Computed values

crystal  system  functional  remark  base-10 logarithm of the high-pressure limiting rate constant (in s⁻¹) at 200 °C  base-10 logarithm of the high-pressure limiting rate constant (in s⁻¹) at 300 °C  base-10 logarithm of the high-pressure limiting rate constant (in s⁻¹) at 400 °C
gas-phase reaction Zr(NEtMe)4 → Zr(NHMe)(NEtMe)3 + C2H4  -  transition-state theory on PBE0-D3(BJ)  not checked against measurements  -15.9  -10.8  -7.2
gas-phase reaction AsH2(NHtBu) → AsH2(NH2) + Me2C=CH2  -  transition-state theory on ωB97M(2)//PBE0-D3(BJ)  not checked against measurements  -18.3  -12.7  -8.8
gas-phase reaction P(iPr)3 → PH(iPr)2 + propene  -  transition-state theory on CCSD(T)//PBE0-D3(BJ)  not checked against measurements  -19.6  -13.8  -9.8
the gas-phase reaction ZrEt4 → ZrHEt3 + C2H4  -  transition-state theory on ωB97M(2)//ωB97M-V  not checked against measurements; the saddle lies below the separated products  -0.2  1.8  3.3
gas-phase reaction Sn(NMe2)2 → SnH(NMe2) + MeN=CH2  -  transition-state theory on r2SCAN-D4//PBE0-D3(BJ)  not checked against measurements; the saddle lies below the separated products  -1.1  1.4  3.3
gas-phase reaction GaH2(NMe2) → GaH + HNMe2  -  transition-state theory on r2SCAN-D4//PBE0-D3(BJ)  not checked against measurements  -11.5  -7.1  -3.9
gas-phase reaction In(NEtMe)3 → In(NHMe)(NEtMe)2 + C2H4  -  transition-state theory on PBE0-D3(BJ)  not checked against measurements  -14.3  -9.5  -6.1
gas-phase reaction HfCl3(O2CH) → HfHCl3 + CO2  -  transition-state theory on r2SCAN-D4//PBE0-D3(BJ)  not checked against measurements; the saddle lies below the separated products  -5.4  -2.2  0.1
gas-phase reaction GeH3(vinyl) → GeH2 + C2H4  -  transition-state theory on r2SCAN-D4//PBE0-D3(BJ)  not checked against measurements  -10.2  -6.0  -3.1
gas-phase reaction Te(NiPr2)2 → Te(NHiPr)(NiPr2) + propene  -  transition-state theory on ωB97M-V//PBE0-D3(BJ)  not checked against measurements  -16.8  -11.6  -7.8
gas-phase reaction Ti(NiPr2)(OMe)3 → TiH(OMe)3 + iPrN=CMe2  -  transition-state theory on CCSD(T)//PBE0-D3(BJ)  not checked against measurements  -7.2  -3.6  -1.1
the gas-phase reaction AsH2(NiPr2) → AsH2(NHiPr) + propene  -  transition-state theory on PBE0-D3(BJ)  not checked against measurements  -15.4  -10.3  -6.8
the gas-phase reaction Si(NMe2)3(OEt) → Si(NMe2)3(OH) + C2H4  -  transition-state theory on PBE0-D3(BJ)  not checked against measurements  -15.8  -10.7  -7.0
gas-phase reaction Se(NiPr2)2 → SeH(NiPr2) + iPrN=CMe2  -  transition-state theory on PBE0-D3(BJ)  not checked against measurements  -4.2  -1.1  1.1
gas-phase reaction Y(NMe2)3 → YH(NMe2)2 + MeN=CH2  -  transition-state theory on r2SCAN-D4//PBE0-D3(BJ)  not checked against measurements; the saddle lies below the separated products  -2.3  1.4  4.0
gas-phase reaction AlH2(OEt) → AlH2(OH) + C2H4  -  transition-state theory on r2SCAN-D4//PBE0-D3(BJ)  not checked against measurements  -14.5  -9.6  -6.1
gas-phase reaction AlH2(NiPr2) → AlH2(NHiPr) + propene  -  transition-state theory on CCSD(T)//PBE0-D3(BJ)  not checked against measurements  -19.4  -13.6  -9.5
the gas-phase reaction InMe2(NiPr2) → InMe2(NHiPr) + propene  -  transition-state theory on PBE0-D3(BJ)  not checked against measurements  -15.7  -10.6  -7.0
gas-phase reaction Si2H6 → SiH(SiH3) + H2  -  transition-state theory on ωB97M(2)//PBE0-D3(BJ)  not checked against measurements; the saddle lies below the separated products  -9.9  -5.6  -2.7
gas-phase reaction Si(NHEt)(OMe)3 → Si(NH2)(OMe)3 + C2H4  -  transition-state theory on ωB97M(2)//PBE0-D3(BJ)  not checked against measurements  -20.4  -14.5  -10.4
gas-phase reaction Zn(NEtMe)2 → Zn(NHMe)(NEtMe) + C2H4  -  transition-state theory on ωB97M-V//PBE0-D3(BJ)  not checked against measurements  -16.4  -11.1  -7.4
gas-phase reaction AsH2(hmds) → AsH + SiMe3(NHSiMe3)  hmds: bis(trimethylsilyl)amido  transition-state theory on PBE0-D3(BJ)  not checked against measurements; the products need a change of spin  -6.4  -3.0  -0.5
gas-phase reaction Nb(OMe)5 → NbH(OMe)4 + HCHO  -  transition-state theory on ωB97M(2)//PBE0-D3(BJ)  not checked against measurements; the saddle lies below the separated products  -8.3  -4.5  -1.8
the gas-phase reaction Zr(NMe2)3(NiPr2) → Zr(NHiPr)(NMe2)3 + propene  -  transition-state theory on r2SCAN-D4//PBE0-D3(BJ)  not checked against measurements  -16.8  -11.5  -7.8
gas-phase reaction Ti(MeCp)(OiPr)3 → Ti(MeCp)H(OiPr)2 + Me2CO  -  transition-state theory on r2SCAN-D4//PBE0-D3(BJ)  not checked against measurements  -9.9  -5.9  -3.0
gas-phase reaction Mo(O)HF2 → MoOF + HF  -  transition-state theory on CCSD(T)//ωB97M-V  not checked against measurements; the products need a change of spin  -11.2  -6.8  -3.8
gas-phase reaction TaF4(OiPr) → TaF4(OH) + propene  -  transition-state theory on r2SCAN-D4//PBE0-D3(BJ)  not checked against measurements  -5.9  -2.6  -0.2
gas-phase reaction GeMe3(OMe) → GeHMe3 + HCHO  -  transition-state theory on r2SCAN-D4//PBE0-D3(BJ)  not checked against measurements  -15.2  -10.3  -6.8
gas-phase reaction GeH3(NiPr2) → GeH3(NHiPr) + propene  -  transition-state theory on r2SCAN-D4//PBE0-D3(BJ)  not checked against measurements  -15.0  -10.0  -6.5
the gas-phase reaction InH2(OMe) → InH + MeOH  -  transition-state theory on r2SCAN-D4//PBE0-D3(BJ)  not checked against measurements  -4.5  -1.3  0.9
gas-phase reaction GeMe3(NHEt) → GeMe3(NH2) + C2H4  -  transition-state theory on ωB97M-V//PBE0-D3(BJ)  not checked against measurements  -16.6  -11.4  -7.7
gas-phase reaction Ga(NiPr2)3 → GaH(NiPr2)2 + iPrN=CMe2  -  transition-state theory on PBE0-D3(BJ)  not checked against measurements  -4.1  -1.2  0.9